Sr₂AcPaN₄ (space group #10) was studied in hybrid DFT (HSE06), where its calculated smallest direct band-gap energy Eg,dir equals 1.58 eV, its calculated band gap including spin-orbit coupling equals 1.29 eV and its calculated Eg^dir (with SOC) equals 1.34 eV.
Within r2SCAN+rVV10 shifted to the HSE06 gap, Sc(HCO₂)₃ (scandium formate) (space group #167) is found to have a long-wavelength limit of the optical refractive index n∞ of 1.64, an electronic contribution to the dielectric constant of 2.70, a refractive index at a wavelength of 589 nm of 1.66, an optical birefringence (λ → ∞) of 0.250, a birefringence at 589 nm of 0.268 and an Abbe number Vd of 43.
SrRuVO₆ (space group #143) was studied in DFT (r2SCAN), where its me* in the ab plane equals 18 m_0.
Hf₂Zn₂In (space group #65) was studied in DFT (r2SCAN), where its real part of the dielectric function at 633 nm equals 3.4 and its imaginary part of the dielectric constant at a wavelength of 633 nm equals 21.